Simulation summary

| Formula | Space group | System | Theory | Remark | Result |
|---|---|---|---|---|---|
| In₃GaS₄ | P3m1 | point defect Cl(S) (site 1 of 4), doped with 6.25% chlorine | PBEsol+D3 | - | calculated maximum gap around the Fermi energy 0.699 eV; calculated HOMO-LUMO gap 0.000 eV |
| InGa2As3 | Cm | under +0.8% of biaxial strain in the (10-10) plane ({211} on the underlying cubic axes) | hybrid DFT (HSE06) | doubtful: the step to a band edge, which was taken from another method's bands, may not hold here | calculated maximum gap around the Fermi energy 0.485 eV; calculated HOMO-LUMO gap 0.485 eV |
| CaTi₄P₆O₂₄ | R3̄ | - | hybrid DFT (HSE06) | - | calculated maximum gap around the Fermi energy 4.566 eV; calculated HOMO-LUMO gap 4.566 eV |
| H2Mg2SiO5 | Cm | neutral H vacancy (site 1 of 2), 40-atom cell | hybrid DFT (HSE06) | doubtful: a label or description may not fit the structure that was computed | calculated maximum gap around the Fermi energy 4.006 eV; calculated HOMO-LUMO gap 1.588 eV; maximum site-projected spin moment 0.771 μ_B |